crystal  symmetry  case  theory  remark  result
CaTe2O5  Pbcn  at 300 K  r2SCAN  -  phononic part of the thermal conductivity 1.3 W m⁻¹ K⁻¹; κ_lat without phonon-isotope scattering 1.3 W m⁻¹ K⁻¹; polycrystalline lattice thermal conductivity (100 nm grain size) 1.1 W m⁻¹ K⁻¹; thermal diffusivity of the lattice 0.69 mm²/s; isochoric volumetric heat capacity 1.88 MJ/(m³ K); heat-capacity-weighted mean anharmonic linewidth relative to frequency (%) 3.3
AgMgZn₂Se₄  I-42m  temperature: 300 K  r²SCAN+rVV10  metallic, and in good metals electrons carry most of the heat; the lattice part leaves out scattering by electrons, so may be too high  phononic part of the thermal conductivity 2.1 W m⁻¹ K⁻¹; κ_lat without phonon-isotope scattering 2.1 W m⁻¹ K⁻¹; polycrystalline lattice thermal conductivity (100 nm grain size) 1.5 W m⁻¹ K⁻¹; thermal diffusivity of the lattice 1.3 mm²/s; isochoric volumetric heat capacity 1.63 MJ/(m³ K); heat-capacity-weighted mean anharmonic linewidth relative to frequency (%) 2.7
Ba₃YRhO₆  R-3c  temperature: 600 K  r2SCAN  -  lattice thermal conductivity along the a axis 2.4 W m⁻¹ K⁻¹; b-direction phonon thermal conductivity kph 2.4 W m⁻¹ K⁻¹; c-axis phonon thermal conductivity kph 4.4 W m⁻¹ K⁻¹
InSnMoO₆  P4₂nm  temperature: 600 K  r²SCAN+U  -  phononic part of the thermal conductivity 7.6 W m⁻¹ K⁻¹; κ_lat without phonon-isotope scattering 7.7 W m⁻¹ K⁻¹; polycrystalline lattice thermal conductivity (100 nm grain size) 5.5 W m⁻¹ K⁻¹; thermal diffusivity of the lattice 2.4 mm²/s; isochoric volumetric heat capacity 3.17 MJ/(m³ K); heat-capacity-weighted mean anharmonic linewidth relative to frequency (%) 3.3
RuAsTe  P2₁/c  temperature: 300 K  r2SCAN  -  phononic part of the thermal conductivity 22 W m⁻¹ K⁻¹; κ_lat without phonon-isotope scattering 24 W m⁻¹ K⁻¹; polycrystalline lattice thermal conductivity (100 nm grain size) 11 W m⁻¹ K⁻¹; thermal diffusivity of the lattice 12 mm²/s; isochoric volumetric heat capacity 1.93 MJ/(m³ K); heat-capacity-weighted mean anharmonic linewidth relative to frequency (%) 0.20
wurtzstannite Cu₂HgGeS₄  -  temperature: 300 K  r2SCAN  -  phononic part of the thermal conductivity 1.7 W m⁻¹ K⁻¹; κ_lat without phonon-isotope scattering 1.7 W m⁻¹ K⁻¹; polycrystalline lattice thermal conductivity (100 nm grain size) 0.92 W m⁻¹ K⁻¹; thermal diffusivity of the lattice 0.89 mm²/s; isochoric volumetric heat capacity 1.90 MJ/(m³ K); heat-capacity-weighted mean anharmonic linewidth relative to frequency (%) 3.3
YAlTiO5  Pbam  at 300 K  r2SCAN  -  lattice thermal conductivity along the a axis 5.4 W m⁻¹ K⁻¹; b-direction phonon thermal conductivity kph 8.2 W m⁻¹ K⁻¹; c-axis phonon thermal conductivity kph 7.9 W m⁻¹ K⁻¹
Cu₃NbSe₃S  R3m  temperature: 600 K  r2SCAN  -  lattice thermal conductivity along the a axis 2.3 W m⁻¹ K⁻¹; b-direction phonon thermal conductivity kph 2.3 W m⁻¹ K⁻¹; c-axis phonon thermal conductivity kph 2.2 W m⁻¹ K⁻¹
NiMnSe₂  P-3m1  temperature: 300 K  r2SCAN  -  phononic part of the thermal conductivity 3.8 W m⁻¹ K⁻¹; κ_lat without phonon-isotope scattering 3.9 W m⁻¹ K⁻¹; polycrystalline lattice thermal conductivity (100 nm grain size) 3.2 W m⁻¹ K⁻¹; thermal diffusivity of the lattice 1.7 mm²/s; isochoric volumetric heat capacity 2.23 MJ/(m³ K); heat-capacity-weighted mean anharmonic linewidth relative to frequency (%) 2.2
AgPtF₆  P-1  temperature: 300 K  r2SCAN  -  phononic part of the thermal conductivity 1.9 W m⁻¹ K⁻¹; κ_lat without phonon-isotope scattering 1.9 W m⁻¹ K⁻¹; polycrystalline lattice thermal conductivity (100 nm grain size) 1.7 W m⁻¹ K⁻¹; thermal diffusivity of the lattice 0.75 mm²/s; isochoric volumetric heat capacity 2.54 MJ/(m³ K); heat-capacity-weighted mean anharmonic linewidth relative to frequency (%) 5.4
LiMnPO₄  Cmcm  temperature: 300 K  r²SCAN+U  -  phononic part of the thermal conductivity 6.0 W m⁻¹ K⁻¹; κ_lat without phonon-isotope scattering 6.0 W m⁻¹ K⁻¹; polycrystalline lattice thermal conductivity (100 nm grain size) 4.6 W m⁻¹ K⁻¹; thermal diffusivity of the lattice 2.2 mm²/s; isochoric volumetric heat capacity 2.73 MJ/(m³ K); heat-capacity-weighted mean anharmonic linewidth relative to frequency (%) 3.1
Cu₄MnSi₂S₇  C2  temperature: 600 K  r2SCAN  -  phononic part of the thermal conductivity 2.1 W m⁻¹ K⁻¹; κ_lat without phonon-isotope scattering 2.1 W m⁻¹ K⁻¹; polycrystalline lattice thermal conductivity (100 nm grain size) 1.3 W m⁻¹ K⁻¹; thermal diffusivity of the lattice 0.95 mm²/s; isochoric volumetric heat capacity 2.23 MJ/(m³ K); heat-capacity-weighted mean anharmonic linewidth relative to frequency (%) 7.2